Calculated properties

Crystal & Space group & Case & Theory & Remark & Result \\
\hline
amorphous Ga-Zn oxide (Ga:Zn = 2:1) & - & O atom (bonded to 3 Ga at 1.88 to 1.92 Å), defect-free, quenched sample 2 & LAK on r2SCAN geometries & such values missed their lab check; a learned potential made the glass & ¹⁷O NMR quadrupolar coupling parameter C_Q 5.80 MHz \\
amorphous In-Ga-Zn oxide (In:Ga:Zn = 2:1:1) & - & O atom (bonded to 3 In and 1 Zn; 3.13 Å from the defect) at interstitial H (charge -1; as a hydroxyl; nearest metals Ga at 2.4 Å, Zn at 2.5 Å, In at 2.6 Å, Zn at 2.7 Å and Ga at 3.1 Å) & HSE06 on r2SCAN geometries & such values missed their lab check; a learned potential made the glass; metals trap two of the electrons, and in HSE06 such forms are almost never as stable as charge +1; includes a lasting rearrangement of the glass & ¹⁷O NMR quadrupolar coupling parameter C_Q -1.97 MHz \\
a-InGaZnO4 obtained at a quenching rate of 3 K ps⁻¹ & - & In atom (neighbours O at 2.04, 2.16, 2.19, 2.23, 2.24 and 2.63 Å; nearest metal In at 3.22 Å; 2.28 Å from the defect) at interstitial H (charge +1; as a hydroxyl; nearest metals In at 2.3 Å, Zn at 2.4 Å, Zn at 2.4 Å, Ga at 2.7 Å and In at 2.8 Å) & r2SCAN meta-GGA & not checked against measurements; a learned potential made the glass; includes a lasting rearrangement of the glass; without the cell's charged background, about 0.2 eV higher per unit of positive charge; with the core hole its sign may differ & initial-state In 1s core-level shift (CLS) from the mean In binding energy in the defect-free film 0.01 eV; change in the atom's initial-state In 1s binding energy on introducing the defect 0.51 eV \\
AlN(0001) with 75% of the surface Al atoms bearing NH2 and 25% bearing NH3 & - & reaction NH2* + aniline → NHPh* + NH3, 1.00 nm² slab cell, gas phase at 10 Pa & transition-state theory on r2SCAN+rVV10 & this method missed its lab check on sticking probabilities; a higher saddle may lie on the way; the polar slab has an unscreened field; the saddle may be that of another motion & Arrhenius activation energy at 250 °C, relative to the adsorbed state 1.91 eV; log10 of the first-order pre-exponential factor for reaction of the adsorbed species in s⁻¹ at 250 °C 12.0; log10[k(250 °C)/s⁻¹] for the adsorbed precursor state reacting -6.4; log10 of the backward rate constant (s⁻¹) at 250 °C 2.7; log10 γ (γ = reaction probability per collision) at 250 °C -17.8 \\
non-crystalline In-Ga oxide of metal composition In:Ga = 3:1 & - & In atom (bonded to 5 O; 3.57 Å from the defect) at an O vacancy holding one H (charge +1; as H on metal; the missing O was bonded to 3 In; nearest metals In at 2.0 Å, In at 2.1 Å, In at 2.2 Å, In at 3.7 Å and In at 3.7 Å) & r2SCAN meta-GGA & not checked against measurements; a learned potential made the glass; without the cell's charged background, about 0.2 eV higher per unit of positive charge; with the core hole its sign may differ & initial-state In 1s core-level shift (CLS) from the mean In binding energy in the defect-free film -0.06 eV; change in the atom's initial-state In 1s binding energy on introducing the defect 0.16 eV \\
amorphous multicomponent oxide with In, Ga and Zn cations in a mole ratio of 1:3:2 & - & Ga atom (bonded to 4 O; 3.29 Å from the defect) at an O vacancy holding one H (charge -1; as H on metal; the missing O was bonded to 2 In and 1 Ga; nearest metals Ga at 1.8 Å, In at 1.8 Å, In at 2.0 Å, Ga at 3.2 Å and Ga at 3.2 Å) & LAK on r2SCAN geometries & such values missed their lab check; a learned potential made the glass; it may ionize in a larger cell; metals trap two of the electrons, and in HSE06 such forms are almost never as stable as charge +1 & ⁷¹Ga quadrupole coupling C_Q (eQV_zz/h) 22.4 MHz \\
cubic indium(III) oxide & - & beryllium replacing indium, In site, CN = 6 (O), d_avg = 2.19 Å, M = 2 μB (q = +1), 1 μB (q = 0) & HISS & the same atoms are lower as another defect; such values missed their lab check & reorganisation energy λ for q = +1, starting at the q = 0 equilibrium geometry 1.22 eV; Huang–Rhys S of the final charge state +1 after a vertical transition at the geometry of charge state 0 39; effective phonon energy at charge +1, +1/0 configuration coordinate 27 meV; reorganisation energy λ for q = 0, starting at the q = +1 equilibrium geometry 1.30 eV; Huang–Rhys S of the final charge state 0 after a vertical transition at the geometry of charge state +1 38; effective phonon energy at charge 0, +1/0 configuration coordinate 31 meV \\
the gas-phase dissociative electron attachment e⁻ + SiMe2(SiMe3) → SiMe(SiMe3) + CH3⁻ & - & - & PBE0-D3(BJ)//ωB97X-D3(BJ) & not checked against measurements & reaction threshold energy from thermochemistry at 0 K 3.15 eV \\
Ru2Si (ruthenium silicide) & Pnma, No. 62 & off-stoichiometric, +0.2 at.% Ru & PBEsol + dilute-defect thermodynamics & the same calculation in r2SCAN missed its lab check on diffusion in compounds; a lower path may exist & Arrhenius activation energy of Da for the Ru antisite-vacancy pair at 300 °C, including defect formation and migration 5.44 eV; Arrhenius activation energy of Da for the Si antisite-vacancy pair at 300 °C, including defect formation and migration 5.46 eV; effective diffusion activation energy parallel to a at 300 °C, divacancy mechanism, including formation and migration terms 5.47 eV; total effective diffusion barrier (formation + migration) for Ru_i along [100] at 300 °C 4.72 eV; total effective diffusion barrier (formation + migration) for Si_i along [100] at 300 °C 4.81 eV \\
the gas-phase ion-pair formation e⁻ + OsF2 → OsF⁺ + F⁻ + e⁻ & - & - & CCSD(T)//ωB97X-D3(BJ) & not checked against measurements & reaction threshold energy from thermochemistry at 0 K 10.74 eV \\
Ru(0001), with a quarter layer of O in hcp hollows (2×2) & - & C atom (in C2H6N; bonded to 3 H and N; C-N 1.46 Å) of the adsorbed product of the step SiMe3(NMe2) → SiMe3* + NMe2*, coverage 0.99 per nm² & RPBE ΔSCF on r2SCAN+rVV10 geometries & its lab check passed, but had no case like this; the product may have lower forms & carbon 1s electron binding energy below the Fermi level after calibration against a single experimental peak 285.31 eV \\
tantalum mononitride & P-6m2, No. 187 & WC-type, (0001)[1-100] shear under a constant hydrostatic pressure of 8 GPa, other stress components relaxed, stress and strain relative to the hydrostatic state & r2SCAN meta-GGA & - & strain perpendicular to the slip plane at a shear strain of 1.4% 0.0 %; strain perpendicular to the slip plane at a shear strain of 3.5% 0.1 %; strain perpendicular to the slip plane at a shear strain of 7% 0.2 %; strain perpendicular to the slip plane at a shear strain of 10.5% 0.5 %; strain perpendicular to the slip plane at a shear strain of 14% 0.9 %; strain perpendicular to the slip plane at a shear strain of 16.4% 1.1 % \\
gaseous Si(O)Me2 & - & name: dimethyloxosilicon & ωB97M-V//ωB97X-D3(BJ) & not checked against measurements & vertical ionisation energy (VIE) 9.79 eV; adiabatic ionisation energy 9.38 eV; electron affinity E(optimized neutral) − E(optimized anion) 0.25 eV; vertical photodetachment energy of the anion 1.17 eV \\
dissociative electron capture by gaseous NiCl2(C2H4) to give NiCl(C2H4)⁻ and atomic chlorine & - & - & r2SCAN-D4//ωB97X-D3(BJ) & not checked against measurements; the double hybrid and the other functionals disagree & reaction threshold energy from thermochemistry at 0 K 1.08 eV \\
gas-phase reaction GaH2(iPr) → GaH2 + iPr & - & - & a collision-limit estimate on CCSD(T)//PBE0-D3(BJ) & not checked against measurements & log10(k∞,max/s⁻¹) at 200 °C -12.8; log10(k∞,max/s⁻¹) at 300 °C -7.3; log10(k∞,max/s⁻¹) at 400 °C -3.5 \\
isolated Ru atom on suspended defect-free single-layer 2H-WSe2, strained 4% biaxially in tension & - & - & HSE06+rVV10 on r2SCAN+rVV10 geometries & not checked against measurements & out-of-plane migration barrier through the layer, starting at the deepest site 1.01 eV \\
S-site Ni in free-standing 2H-WS2 single layer & - & - & dielectric-dependent range-separated hybrid r2SCAN & such values missed their lab check & (+/0) donor level above the valence band 0.30 eV; (+/0) donor level below the conduction band 2.63 eV; ε(+1/0) − E_vac -6.13 eV; (0/−) acceptor level above the valence band 2.44 eV; (0/−) acceptor level below the conduction band 0.49 eV; ε(0/-1) − E_vac -3.99 eV \\
cleavage of iodine from surface-bound SiBr3I, with SiBr3 and I both staying adsorbed, on C54-TiSi2(111) terminated by silicon & - & - & harmonic transition-state theory on RPBE//rev-vdW-DF2 & the reactant is unbound in this method, so this means little & log10(kf/s⁻¹) at 200 °C 9.7; log10(kf/s⁻¹) at 300 °C 10.2; log10(kf/s⁻¹) at 400 °C 10.6 \\
AlHCl* on Al/Sc-terminated Al3Sc(111) & - & - & optB88-vdW//rev-vdW-DF2 & the same calculation in rev-vdW-DF2 missed its lab check & formation energy with respect to solid Al and gas-phase HCl -2.10 eV \\
a shorted capacitor of polar (Pca21) Hf0.5Zr0.5O2 (001) between Mo(110) electrodes & - & 8 cation planes thick, ordered alloy, bcc Mo strained to fit the film, abrupt single-domain model, polarization counted from cubic fluorite, with 1 O removed for each outermost cation at its top interface & PBEsol with a finer k-mesh on r2SCAN+rVV10 geometries & not checked against measurements & Eup − E_down per unit area 0.25 J m⁻² \\
zinc-blende gallium(III) phosphide & - & interstitial magnesium & DD-RSH-CAM & a lower state may be missing; this method missed its lab check & (2+/0) transition level above the valence band 1.84 eV; (2+/0) transition level below the conduction band 0.47 eV \\
the gas-phase dissociative electron attachment e⁻ + GaH3(NCMe) → GaH2(NCMe) + H⁻ & - & NCMe: acetonitrile & B2GP-PLYP-D3(BJ)//ωB97X-D3(BJ) & not checked against measurements & reaction threshold energy from thermochemistry at 0 K 2.93 eV \\
Ru(O2CH)⁺ + O2CH⁻ channel in the electron-impact ion-pair dissociation of gas-phase Ru(O2CH)2 & - & - & ωB97M-V//ωB97X-D3(BJ) & not checked against measurements & reaction threshold energy from thermochemistry at 0 K 8.80 eV \\
HfNBr2* on Hf/N-terminated HfN(100) & - & - & rev-vdW-DF2 & the program warned about an electronic state & nearest surface N distance from adsorbate Hf 2.13 Å; shortest Hf_ads–Hf_surf distance 2.99 Å; nearest surface Hf distance from adsorbate Br 2.85 Å; nearest surface Hf distance from adsorbate N 2.01 Å; d(Hf–Br) in the adsorbate 2.64 Å; d(Hf–N) in the adsorbate 1.86 Å \\
formation of 2 NH2* from N2H4* on Mo(110) at a precoverage of 7.1 NH nm⁻² & - & slab area 1.12 × 10⁻¹⁴ cm² per cell & optB88-vdW//rev-vdW-DF2 & the same calculation in rev-vdW-DF2 missed its lab check on clean surfaces' barriers; the layer has a lower arrangement that the search missed; the search may have missed a lower arrangement of the layer; any barrier to entering the layer is left out & transition-state energy relative to the gas-phase reactant -0.81 eV \\
gaseous TiMeCl2⁺ & - & singlet, cation of: dichloro(methyl)titanium & ωB97X-D3(BJ) & - & zero point energy (ZPE) 1.020 eV; min. harmonic vib. freq. 108 cm-1; highest harmonic frequency ω_max 3168 cm-1 \\
the gas-phase dissociative ionization e⁻ + NiPr2 → NiPr⁺ (rearranged) + iPr + 2 e⁻ & - & parent molecule: diisopropylaminyl radical & B2GP-PLYP-D3(BJ)//ωB97X-D3(BJ) & not checked against measurements & reaction threshold energy from thermochemistry at 0 K 9.39 eV \\
a-SiO2 with 4.1 OH/nm² & - & reaction O-SiH2(NEt2)* → O-SiH3* + EtN=CHMe (β-hydride elimination; following O-H* + SiH2(NEt2)2 → O-SiH2(NEt2)* + HNEt2; the grafted Si is bonded to one O of the surface), slab model with a 1.45 nm² lateral cell & transition-state theory on r2SCAN+rVV10 & not checked against measurements; one patch of a glass that a learned potential made & log10 of k in 1/s for the activated step at a temperature of 100 °C -22.5; log10 of k in 1/s for the activated step at a temperature of 200 °C -15.1; log10 of k in 1/s for the activated step at a temperature of 300 °C -10.2; log10 of k in 1/s for the activated step at a temperature of 400 °C -6.8 \\
Si–Si bond rupture in aqueous medium with OH⁻ as the etching species (silicon represented by the cluster Si(SiH3)(OH)F–SiH3) & - & with 3 extra explicit water molecules and 1 M etchant, via an associative route & LC-ωPBE-D3(BJ)/SMD//B3LYP-D4 & this method missed its lab check & Gibbs energy change ΔG for forming the prereaction complex from the separated reactants at 25 °C -20.6 kJ mol⁻¹; Gibbs energy change at 25 °C on going from the separated reactants to transition state 1 (Si-O formation accompanied by 2 H transfers) 22.3 kJ mol⁻¹; G_rel of the 1st intermediate (adduct, T = 25 °C, referenced to separated reactants) -21.9 kJ mol⁻¹; relative Gibbs energy of TS2 (Si-Si cleavage, 25 °C, separated reactants = 0) 10.3 kJ mol⁻¹; second-intermediate free energy referenced to the free reactants (bond broken, entering group bonded to the centre, 25 °C) -7.0 kJ mol⁻¹; Gibbs free energy change at 25 °C from the isolated reactants to the third transition state (transfer of hydrogen) -8.3 kJ mol⁻¹ \\
amorphous Al2O3 with 7.2 OH per nm² & - & reaction Si3H8 → SiH(SiH3)2* + H*, 1.11 nm² cell, gas at 10 Pa & transition-state theory on rev-vdW-DF2//r2SCAN+rVV10 & this method missed its lab check on sticking probabilities; a higher saddle may lie on the way; includes a surface proton's move; one patch of a glass that a learned potential made; the slab has a lower form; with estimated vibrations & log10[k(250 °C)/s⁻¹] for the adsorbed precursor state reacting -2.3 \\
9R lithium metal & R-3m, No. 166 & crystal structure from r2SCAN & r2SCAN meta-GGA & - & average carrier speed at the Fermi level 9.13 ×10⁵ m/s \\
gas-phase reaction BMe2(CH2Ph) → BMe2 + CH2Ph & - & - & ωB97M-V//PBE0-D3(BJ) & not checked against measurements & bond dissociation energy at 298 K (as an enthalpy) 386.7 kJ mol⁻¹; Gibbs free energy of reaction at 298 K and 1 bar 333 kJ mol⁻¹; Gibbs free energy of reaction at 500 K and 1 bar 294 kJ mol⁻¹; Gibbs free energy of reaction at 700 K and 1 bar 254 kJ mol⁻¹ \\